| compound | symmetry | system | theory | remark | result |
|---|---|---|---|---|---|
| Au₅Sn | C2/m | - | mTASK | - | density of states within about 0.4 eV of the Fermi level 0.257 states/eV per atom |
| Pd₃In₂S₂ | R3̄m | O atom occupying a S lattice site, 1/8 substitution | r²SCAN+rVV10 | - | density of states within about 0.4 eV of the Fermi level 0.405 states/eV per atom |
| Sr₂Pd₄CuGa₃ | P4̄m2 | Zn atom occupying a Pd lattice site (site 1 of 3), doped with 25% zinc | HSE | - | density of states within about 0.4 eV of the Fermi level 0.367 states/eV per atom |
| SrCa3Pt | Pm-3m | Ag substituting for Pt, 12.5% Ag | v2-sregTM | - | density of states within about 0.4 eV of the Fermi level 0.719 states/eV per atom |
| TiNb₂Sb | P4₂/mmc | Sn atom occupying a Sb lattice site, 1/8 substitution | GGA-PBEsol | - | density of states within about 0.4 eV of the Fermi level 1.107 states/eV per atom |
| MgYScPd3 | I4/mmm | - | WC | - | density of states within about 0.4 eV of the Fermi level 0.513 states/eV per atom; energy of mixing from MgSc2Pd3 and MgY2Pd3 in the P4/mmm structure 18.22 meV/atom |
| Mg₂Ir₅B₂Ge | P4/mbm | C atom occupying a B lattice site, 1/8 substitution | GGA-PBEsol | - | density of states within about 0.4 eV of the Fermi level 0.182 states/eV per atom |
| EuBi₂O₄Br | P4/mmm | - | r²SCAN | - | density of states within about 0.4 eV of the Fermi level 0.133 states/eV per atom; spin polarisation near the Fermi level 97.79 %; largest spin moment on one atom 6.060 μB |
| U3Fe2Si7 | P2/m | - | GGA-PBEsol | - | density of states within about 0.4 eV of the Fermi level 1.505 states/eV per atom; spin polarisation near the Fermi level 40.38 %; largest spin moment on one atom 1.472 μB |
| Nb₁₃W₃ | Amm2 | neutral Nb vacancy (site 7 of 7), supercell of 32 atoms | GGA-PBEsol | - | density of states within about 0.4 eV of the Fermi level 1.101 states/eV per atom |
| Mg₂ScAu₄Al | R3̄m | neutral Sc vacancy, supercell of 32 atoms | GGA-PBEsol | - | density of states within about 0.4 eV of the Fermi level 0.384 states/eV per atom |
| PtSbS | P2₁3 | neutral Sb vacancy, supercell of 24 atoms | r²SCAN | - | density of states within about 0.4 eV of the Fermi level 0.442 states/eV per atom |
| MgV2O4 | I41/amd | Hf substituting for V, 1 in 8 | HSE | - | density of states within about 0.4 eV of the Fermi level 0.064 states/eV per atom; spin polarisation near the Fermi level 99.73 %; net spin moment of the cell 3 μB; largest spin moment on one atom 1.780 μB |
| Pt₇Ag₅ | C2/m | neutral Pt vacancy (next to 6 Ag and 6 Pt), supercell of 36 atoms | r²SCAN | - | density of states within about 0.4 eV of the Fermi level 0.648 states/eV per atom |
| Mo2SiGe3 | Cm | - | HSE12s | - | density of states within about 0.4 eV of the Fermi level 0.091 states/eV per atom |
| La₃Pd₄Ga₄ | Immm | - | mBEEF | - | density of states within about 0.4 eV of the Fermi level 0.684 states/eV per atom |
| YZrZn | Cmcm | - | r²SCAN | - | density of states within about 0.4 eV of the Fermi level 0.772 states/eV per atom |
| BaMo₆Te₈ | R3̄ | neutral C interstitial, supercell of 30 atoms | r²SCAN-L | doubtful: the average over energy may be far from the value at the Fermi level itself, and can even change the other way | density of states within about 0.4 eV of the Fermi level 0.299 states/eV per atom |
| Pt₆AuIn | P4/mmm | Ag atom occupying a Pt lattice site (next to 4 Au and 8 Pt), 1/24 substitution | r²SCAN | - | density of states within about 0.4 eV of the Fermi level 0.803 states/eV per atom |
| MgLa₂CoC | P4/mmm | Si atom occupying a C lattice site, 1/6 substitution | HSE | - | density of states within about 0.4 eV of the Fermi level 0.530 states/eV per atom |
| Ba₂IrPtGe | P4/nmm | - | SOGGA | - | density of states within about 0.4 eV of the Fermi level 0.419 states/eV per atom |
| CrAu₅ | Cmmm | Mo atom occupying a Cr lattice site, 1/4 substitution | GGA-PBEsol | doubtful: it relaxed to a cell whose proportions differ from the given one's by over 8% | density of states within about 0.4 eV of the Fermi level 0.514 states/eV per atom; spin polarisation near the Fermi level -0.56 %; net spin moment of the cell 1.31 μB; largest spin moment on one atom 3.713 μB |
| Ni₅CuGe₂ | Pbam | Bi atom occupying a Ge lattice site, 1/8 substitution | r²SCAN | - | density of states within about 0.4 eV of the Fermi level 0.535 states/eV per atom |
| Mg₂Au₄Sn | C2/m | neutral Sn vacancy, supercell of 42 atoms | HISS | - | density of states within about 0.4 eV of the Fermi level 0.248 states/eV per atom |